{"compound": "Ca3MgTe4", "space_group": "R-3m, No. 166", "method": "r2SCAN", "V/N [Å3/atom]": 30.9}